At the HSE06 on r²SCAN geometries level, one excess Ir atom in methyl-terminated silicate glass (SiCOH) having 2 methyl groups per 3 Si atoms (charge state +1, averaged over cells) (remark: not checked against measurements; the glass is a bond-switching model; a saddle is unconfirmed; a lower path may be missing) shows a migration energy barrier to a distance of 10 Å, referenced to the lowest site of 3.07 eV.
At the DFT (r2SCAN) level, an extra Cu atom in amorphous GeSe (charge 0, mean over cells) (remark: not checked against measurements; a learned potential made the glass; charge or spin leaves the guest in some cells; an electronic state is unsure) shows a migration energy barrier to a distance of 10 Å, referenced to the lowest site of 0.89 eV.
According to r²SCAN+rVV10 on r²SCAN geometries, a single Mo interstitial in H-free a-SiOC containing 9% C (charge state 0, averaged over cells) (remark: not checked against measurements; the glass is a bond-switching model) has a migration energy barrier to a distance of 10 Å, referenced to the lowest site of 3.09 eV.
At the DFT (r2SCAN) level, an interstitial In in porous organosilicate glass (SiCOH) (methyl:Si ratio 2:3) (charge state +1, averaged over cells) (remark: not checked against measurements; the glass is a bond-switching model) shows a migration energy barrier to a distance of 10 Å, referenced to the lowest site of 0.42 eV.
According to PBEsol on r²SCAN geometries, an extra Ni atom in hydrogenated amorphous silicon carbonitride (SiCN:H) with 39% H (charge 0, mean over cells) (remark: not checked against measurements; the glass is a bond-switching model; a saddle is unconfirmed) has a migration energy barrier to a distance of 10 Å, referenced to the lowest site of 1.39 eV.
According to DD-PBE0 on r²SCAN geometries, interstitial Rh in amorphous Si3N4 (charge state +1, averaged over cells) (remark: not checked against measurements; a learned potential made the glass; the guest binds to a flaw of the glass in some cells; an electronic state is unsure; a lower path may be missing) has a migration energy barrier to a distance of 10 Å, referenced to the lowest site of 3.79 eV.
According to DFT (r2SCAN), an extra Co atom in amorphous HfSiO4 (charge 0, mean over cells) (remark: not checked against measurements; a learned potential made the glass; charge or spin leaves the guest in some cells; an electronic state is unsure) has a migration energy barrier to a distance of 10 Å, referenced to the lowest site of 1.34 eV.
According to r²SCAN+rVV10 on r²SCAN geometries, interstitial Zn in low-density vitreous SiO2 (charge state 0, averaged over cells) (remark: not checked against measurements; the glass is a bond-switching model) has a migration energy barrier to a distance of 10 Å, referenced to the lowest site of 0.27 eV.
At the PBEsol on r²SCAN geometries level, interstitial Li in low-density vitreous SiO2 (charge state +1, averaged over cells) (remark: not checked against measurements; the glass is a bond-switching model) shows a migration energy barrier to a distance of 10 Å, referenced to the lowest site of 0.61 eV.
At the DD-PBE0 on r²SCAN geometries level, interstitial Y in amorphous InGaZnO4 (charge state +3, averaged over cells) (remark: not checked against measurements; a learned potential made the glass) shows a migration energy barrier to a distance of 10 Å, referenced to the lowest site of 3.49 eV.
According to HSE06 on r²SCAN geometries, interstitial Al in amorphous MgSiO3 (charge state 0, averaged over cells) (remark: not checked against measurements; a learned potential made the glass; charge or spin leaves the guest in some cells; an electronic state is unsure; may be too low, as a lower state was found) has a migration energy barrier to a distance of 10 Å, referenced to the lowest site of 3.43 eV.
At the PBEsol on r²SCAN geometries level, an interstitial Cu atom in a-SiO2 with an OH:Si ratio of 1:6 (charge state +1, averaged over cells) (remark: not checked against measurements; the glass is a bond-switching model) shows a migration energy barrier to a distance of 10 Å, referenced to the lowest site of 1.03 eV.
According to r²SCAN+rVV10 on r²SCAN geometries, an extra Sb atom in amorphous Si3N4 (charge 0, mean over cells) (remark: not checked against measurements; a learned potential made the glass; a saddle is unconfirmed; the guest binds to a flaw of the glass in some cells; an electronic state is unsure; a lower path may be missing) has a migration energy barrier to a distance of 10 Å, referenced to the lowest site of 5.55 eV.
At the DFT (r2SCAN) level, interstitial Cu in amorphous Si3N4 (charge state +1, averaged over cells) (remark: not checked against measurements; a learned potential made the glass; the guest binds to a flaw of the glass in some cells) shows a migration energy barrier to a distance of 10 Å, referenced to the lowest site of 2.55 eV.
According to r²SCAN+rVV10 on r²SCAN geometries, an extra Cu atom in amorphous SiO2 of low density (charge 0, mean over cells) (remark: not checked against measurements; the glass is a bond-switching model) has a migration energy barrier to a distance of 10 Å, referenced to the lowest site of 0.51 eV.
At the r²SCAN+rVV10 on r²SCAN geometries level, an Al atom dissolved interstitially in amorphous SiOCN with 11% H content (charge state +1, averaged over cells) (remark: not checked against measurements; the glass is a bond-switching model) shows a migration energy barrier to a distance of 10 Å, referenced to the lowest site of 3.00 eV.